Within r2SCAN, interstitial H in orthorhombic GdLiO2 [Pnma, #62] is found to have a change in total magnetic moment of the cell on adding one H atom of 1 μ_B.
three-coordinated nitrogen with a neighboring niobium atom in a 2 nm HfO2 dielectric (1.17 nm SiO2 underlayer, +0.2 V dipole) was studied in VASP (HSE06 single points, Freysoldt), where its log10 of the gate threshold voltage drift in mV equals -0.896, its log₁₀ of the leakage current density through the gate stack in A/cm² equals -2.66 and its log10 of the burst (telegraph) noise in µV equals 1.95.
Ag-on-Ag(100) growth (strain −2%, substrate temperature 260 K, deposition rate 0.5 ML/s) was studied in PBE hop and exchange barriers with kinetic Monte Carlo, where its atoms exchanged into the seed equals 0.0 %.
InSb (strain: +0.4%) was studied in golden rule with model ε(q) on k·p from HSE with spin-orbit coupling, exact exchange interpolated by composition, where its log₁₀ C_hhe (direct) equals -26.03 cm⁶/s.
Within r2SCAN, tetragonal Pt2RbGe2 [I4/mmm, #139] is found to have a computed VBM–CBM gap of 0.00 eV.
Ag2BeCl4 [R-3] was studied in r2SCAN, where its magnetic moment equals 0.00 μB per atom.
Within r2SCAN, a (001)-oriented surface of tetragonal Rh2SrP2 [I4/mmm, #139] is found to have a specific surface energy of 0.77 J/m2.
rhombohedral InPtSi [R-3m, #166] was studied in r2SCAN, where its ρ_calc equals 9.97 g/cm3, its atomization energy per atom equals 4.75 eV atom⁻¹ and its electronic DOS g(EF) equals 0.30 per eV per atom.
When Li2CN2 (I4/mmm) is measured, the density is 1.51 g/cm³ (tetragonal). Within r2SCAN, tetragonal dilithium cyanamide [I4/mmm, #139] is found to have a ρ_calc of 1.54 g/cm3, an energy above the lowest-energy combination of other phases of -366 meV atom⁻¹ and an atomization energy per atom of 4.83 eV atom⁻¹.
orthorhombic BiCd2O6P [Cmc21, #36] was studied in r2SCAN, where its ρ_calc equals 6.94 g/cm3, its energy above the lowest-energy combination of other phases equals -21 meV atom⁻¹ and its atomization energy per atom equals 4.29 eV atom⁻¹.
orthorhombic GaIrHf [Pnma, #62] was studied in a learned potential, which relaxed it where DFT didn't, where its volume after relaxation with a machine-learning potential only equals 16.87 A^3/atom, its energy of formation from structural optimisation using only a machine-learning force field equals -0.853 eV atom⁻¹ and its energy relative to competing phases after MLIP-only relaxation equals 55 meV atom⁻¹.
CsCl-type MgLi was studied in r²SCAN+rVV10, where its magnetic moment equals 0.00 μB per atom.
Within r²SCAN+rVV10, matlockite-type calcium fluoride bromide is found to have a magnetic moment of 0.00 μB per atom.
A (001)-oriented surface of tetragonal thorium nitride chloride [P4/nmm, #129] was studied in r2SCAN, where its ionization energy calculated with the slab's functional equals 6.07 eV and its electron affinity χ at the slab's level of theory equals 3.18 eV.
NiRuP [P-62m] was studied in r2SCAN, where its ΔEf equals -0.43 eV atom⁻¹.
cubic PaRbO3 [Pm-3m, #221] was studied in r2SCAN (remark: no self-trapped carrier was found), where its self-trapped hole (STH) binding energy equals 0.00 eV.
monoclinic zinc hexathiohypodiphosphate [C2/m, #12] was studied in r²SCAN+rVV10, where its mean atomic volume equals 19.8 A^3/atom.
Within PBE, L12 Pb3La [Pm-3m, #221] is found to have a ρ_calc of 10.24 g/cm3, an energy above the lowest-energy combination of other phases of -18 meV atom⁻¹, an atomization energy per atom of 3.71 eV atom⁻¹ and an electronic DOS g(EF) of 0.79 per eV per atom.
Within DD-RSH-CAM, TlSbO3 [P-31c] is found to have a computed DD-RSH-CAM band gap of 4.04 eV.
Within HSE06, monoclinic TlBF6 [P21/c, #14] is found to have a computed VBM–CBM gap of 3.89 eV.
Within r²SCAN+rVV10, a (103)-oriented surface of tetragonal Cu2LaP2 [I4/mmm, #139] is found to have an electron work function of 3.93 eV.
monoclinic BiKO2 [C2/c, #15] was studied in HSE06, where its computed VBM–CBM gap equals 2.61 eV.
WSe2, doped with 10^19.47 cm⁻³ Nb, grown at 1100 °C with anion share 0.6 was studied in HSE06 defect energies in mass action, where its log10 p (cm^-3) equals 18.62, its log10 of the solid solubility limit in atoms/cm³ equals 21.03 and its chemical-potential supersaturation equals -0.993 eV.
Within r²SCAN+rVV10, the (100) surface of Al(CN)3 [Fm-3m] is found to have a specific surface energy of 0.56 J/m2.
trigonal Y2PBr2 [P-3m1, #164] was studied in vdW-DF3-opt2, where its magnetic moment equals 0.00 μB per atom.
Cu: the Cu(111) surface with 3 O added, structure f1dcc8 was studied in our DFT code (PBEsol), where its energy referenced to the starting point equals -3.02 eV.
A (0001)-oriented surface of hexagonal ordered Cs0.5K0.5Cu2Si [P63/mmc, #194] was studied in r²SCAN+rVV10, where its electron work function equals 1.59 eV.
Within r2SCAN, a (331)-oriented surface of cubic ScLiSb [F-43m, #216] is found to have a specific surface energy of 0.25 J/m2.
A (10-11)-oriented surface of rhombohedral WTeO6 [R-3, #148] was studied in HSE06, with the vacuum from r²SCAN+rVV10, where its ionization energy (HSE06) equals 8.09 eV and its HSE06 electron affinity of the most stable surface equals 4.64 eV.
Rb2SnI2Cl2 [I4/mmm] was studied in r²SCAN+rVV10, where its ρ_calc equals 3.72 g/cm3, its energy above the lowest-energy combination of other phases equals 32 meV atom⁻¹ and its atomization energy per atom equals 3.05 eV atom⁻¹.
Within r2SCAN, Co15Ni8B6 [Fm-3m] is found to have a ρ_calc of 8.45 g/cm3, an energy above the lowest-energy combination of other phases of 31 meV atom⁻¹, an atomization energy per atom of 5.14 eV atom⁻¹ and an electronic DOS g(EF) of 0.51 per eV per atom.
The (100) surface of La2Pr2O4Se3 [Amm2] was studied in the study of adsorption in HSE06+D4 (starting from r²SCAN's structures), where its HSE06+D4 adsorption energy of hydrogen equals 0.17 eV.